First-principles data

r2SCAN predicts that the recoil ejection of Cl from the surface of Si(100)-(2×1), with one H on each dimer atom, then modified (H replaced by Cl: 1.7 per nm²) (kick along the outward normal to the Cl atom, which has 1 Cl-Si bond to the surface and is outermost, 1.18 nm² cell at 0 K) has a Cl–Si bond length to the surface before the recoil of 2.08 Å and an atoms-in-molecules (AIM) charge on the kicked Cl before the impulse of -0.75 e.